Computed values

Crystal  Case  Theory  Substitutional energy [eV]
MgAgAs-type PtTiGe  Pt-site Au, site fraction 1/8  PET-OMat-S+D3(BJ) (machine-learned potential)  1.68